DFT results

* α-cristobalite SiO₂ (101) with a trimethylsiloxy grafting density of 2.4 nm⁻² and a surface OH density of 2.4 nm⁻², Hf atom (bonded to 4 F, and to O of the surface) of intact adsorbed HfF4, adsorbed at an areal density of 0.61/nm²: r2SCAN+rVV10 (remark: one of several forms of this termination) shortest bond length Hf-F 1.90 Å, longest bond length Hf-F 1.93 Å, bond length Hf-O (to the surface) 2.31 Å, height above the adsorbate-free surface's top heavy atom -1.5 Å
* Ta (space group Im-3m), interstitial Ru: RPBE on r2SCAN geometries (remark: not checked against measurements) solution energy (against bulk Ru) 2.99 eV
* 3C-carborundum, selenium substituting for carbon, charge state +1, 1 unpaired electron, free-carrier scattering neglected: HSE06 (partly with r2SCAN force constants) + T-matrix and Boltzmann transport (remark: the same calculation in r2SCAN missed its lab check on dopants that give free carriers; the defect's scattering is probably a little low; leaves out scattering by the defect's spin or reorientation; may not be converged in the phonon mesh) threshold defect concentration (lowering the lattice thermal conductivity at 300 K by 10%) 2.2e+18 cm⁻³, threshold defect concentration (lowering the lattice thermal conductivity at 300 K by 50%) 5.4e+19 cm⁻³
* a-In–Ga–Zn–O with cation ratio In:Ga:Zn = 5:1:3, 12 non-hydroxyl O atoms (those within 4 Å of the defect) at interstitial H (charge +1; as a hydroxyl; nearest metals Zn at 2.2 Å, Ga at 2.4 Å, In at 2.5 Å, In at 2.8 Å and In at 2.9 Å): r2SCAN meta-GGA (remark: not checked against measurements; a learned potential made the glass; without the cell's charged background, about 0.2 eV higher per unit of positive charge) mean initial-state O 1s binding-energy shift (relative to the same atoms without the defect) 0.05 eV